crystal  symmetry  system  theory  remark  result
amorphous Ga2O3  -  O atom (neighbours Ga at 1.87 Å (which has 4 O), Ga at 1.88 Å (5 O), Ga at 1.92 Å (3 O); 2.99 Å from the defect) at an O vacancy (charge +1; the missing O was bonded to 3 Ga; nearest metals Ga at 1.7 Å, Ga at 2.0 Å, Ga at 2.3 Å, Ga at 3.1 Å and Ga at 3.2 Å)  r2SCAN meta-GGA  a learned potential made the glass; this form is never the stable one in HSE06  s-projected atomic spin population (PAW sphere) 0.007 electrons; p component of the local spin magnetization in the PAW sphere 0.060 electrons
c-In2O3  -  Si_{In}-O_{i}, charge +2, spin 1/2, on the In site with 6 O at a mean 2.19 Å, about C1 symmetry, nucleus: In with 6 O at 2.10 to 2.31 Å, 3.22 Å from the atom with the most spin  PBEsol on HSE06 geometries  the isotropic part lacks core polarization  indium-115 isotropic HFC constant -24.5 MHz; ¹¹⁵In dipolar hyperfine coupling T (A∥ = A_iso + 2T) 2.40 MHz
isolated Ru atom on Cl–Si(111) with one Cl bonded to every outermost Si atom  -  -  r²SCAN+rVV10  -  minimum adatom–Si distance at the TS of the lowest-barrier hop 2.26 Å; transition-state height above the clean surface's topmost atom, for the lowest-barrier hop -1.16 Å; size of the adatom's Hirshfeld spin moment at the activated state of the easiest hop 1.15 Bohr magnetons
In3AlAs4  P-43m  Sn on Al's site, an ordered alloy, in the growth that favours it most, with chemical potentials relative to the elements of -0.18 eV for Sn and -1.22 eV for Al  r²SCAN+rVV10 with HSE06 band edges + a hydrogenic model with r²SCAN's band mass  not checked against measurements  energy of formation for net charge 0 with the electron chemical potential at the VBM 0.35 eV
amorphous SiO2 with 4.1 OH/nm²  -  reaction C5H13O2Si* + H2 → C5H14O2Si + H* at a full inhibitor layer of trimethoxy(propyl)silane (bound by Si(nPr)(OMe)3 + H* → SiC5H13O2* + CH4O; 2.8 per nm²), cell footprint 1.45 nm², gas pressure set to 10 Pa  transition-state theory on r²SCAN+rVV10  this method missed its lab check on layers' densities and losses; one patch of a glass that a learned potential made; the loss may only thin the layer; the slab has a lower form  log10 of the net rate per site in s⁻¹ at 150 °C, ignoring competing reactions -29.0; log10 of the net rate per site in s⁻¹ at 250 °C, ignoring competing reactions -23.1; log10 of the net rate per site in s⁻¹ at 350 °C, ignoring competing reactions -19.1; log10 of the net rate per site in s⁻¹ at 450 °C, ignoring competing reactions -16.1
unpassivated clean GaSb(110) surface  -  reaction Bi (adatom) + Sb (top layer) → Bi (top layer) + Sb (adatom) (an adatom's exchange into the top layer), slab model with a 1.58 nm² lateral cell  HSE06-D3(BJ)//r²SCAN+rVV10  not checked against measurements  activation energy barrier (E_a) 0.92 eV; backward reaction barrier 0.66 eV
CH3CH(CH3)OH-based thermal ALD of ruthenium from [Ru(η⁶-p-cymene)(η⁴-1,3-cyclohexadiene)] on Ru(0001)  -  doses: 10 Pa for 2 s then 100 Pa for 10 s, with 5 s purges, chd: 1,3-cyclohexadiene, cymene: p-cymene  a mean-field microkinetic model on RPBE//rev-vdW-DF2 (worse than guessing on published processes)  this model missed its lab check; the model has no sink for the precursor's carbon, so any that stays limits growth; no growth of Ru; that may be false, as this functional puts deposition too far uphill  net growth per cycle (GPC) of Ru at 100 °C 0.00 atoms/nm²; net growth per cycle (GPC) of Ru at 200 °C 0.00 atoms/nm²; net growth per cycle (GPC) of Ru at 300 °C 0.00 atoms/nm²; net growth per cycle (GPC) of Ru at 400 °C 0.00 atoms/nm²
gas-phase dissociative ionization e⁻ + TeMe(SH) → TeMe + SH⁺ + 2 e⁻  -  -  PBE0-D3(BJ)//ωB97X-D3(BJ)  not checked against measurements  thermodynamic threshold (T = 0 K) 12.60 eV
polar orthorhombic (Pca21) HfO2 with Y on 12.5% of the cation sites, Si on 6.25% of the cation sites and compensating vacancies on 3.12% of the O sites  -  stress-free, one quasi-random Hf26Y4Si2O62 cell, single domain, axis 1 the long one and 3 along the polarization as counted from fluorite  DFT (PBEsol)  not checked against measurements; the polar phase is strongly distorted  piezoelectric strain coefficient d31 -7.4 pm/V; piezoelectric strain coefficient d32 -2.5 pm/V; piezoelectric strain coefficient d15 -0.4 pm/V; piezoelectric strain coefficient d24 11.1 pm/V
N at a subsurface interstitial site of the Ni/Si-terminated NiSi(111) surface  -  axes b < a < c, the most weakly bound atom of an adsorbed layer of 5.2 N atoms/nm² (4 per cell), with the others left on the surface, most stable site up to 2.15 Å deep  RPBE on rescaled rev-vdW-DF2 geometries  the same calculation in rev-vdW-DF2 missed its lab check on pure metals; the layer reconstructs the surface, and other reconstructions may be lower  relative energy (on-surface nitrogen taken as zero) 1.63 eV
amorphous InGaZnO4 of low density (4.75 g/cm³)  -  O atom (bonded to 3 In and 1 Zn at 1.95 to 2.25 Å), defect-free, quenched sample 3  r2SCAN meta-GGA  such values missed their lab check; a learned potential made the glass  oxygen-17 quadrupolar coupling C_Q 2.76 MHz; electric field gradient asymmetry parameter 0.58
dissociative attachment process e + CH2FCF3 → F⁻ + CF3CH2 in the gas phase  -  parent molecule: 1,1,1,2-tetrafluoroethane  r²SCAN-D4//ωB97X-D3(BJ)  not checked against measurements  thermodynamic threshold (T = 0 K) 1.23 eV
gaseous Mo(O)Me  -  name: methyloxomolybdenum  ωB97M-V//ωB97X-D3(BJ)  not checked against measurements  vertical IE 7.69 eV; adiabatic IP 7.52 eV; electron affinity at the fixed neutral geometry 1.04 eV
Ti on W's site beside O on Se's site in free-standing monolayer 2H-WSe2  -  -  HSE06 hybrid DFT  such values missed their lab check  (−/0) defect level above the top of the valence band 0.72 eV; (−/0) defect level below the bottom of the conduction band 1.36 eV; CTL (0/-1) w.r.t. vacuum -4.76 eV; (2−/−) defect level above the top of the valence band 1.74 eV; (2−/−) defect level below the bottom of the conduction band 0.34 eV; CTL (-1/-2) w.r.t. vacuum -3.74 eV
clean Cu(111) single-crystal surface  -  ordered monolayer of the phosphonic acid C12H27O3P (R-PO(OH)2 → RPO3H* + ½ H2, R = dodecyl), Γ = 5.21 molecules nm⁻², 2/cell  BEEF-vdW on rev-vdW-DF2 geometries  not checked against measurements  ΔE_rxn per molecule (vs uncoated surface + gas, negative if favourable) -1.38 eV; work function of the bare surface 4.99 eV
3C polytype of SiC (F-43m) in which bismuth substitutes for 0.926% of the carbon atoms (4.5×10²⁰ dopants per cm³)  -  without spin-orbit coupling, periodic arrangement of neutral dopant atoms, undoped bulk r2SCAN cell dimensions  r2SCAN meta-GGA  the same calculation in HSE06 missed its lab check  conduction-electron optical mass m_opt 0.323 mₑ; ħω_p 1.38 eV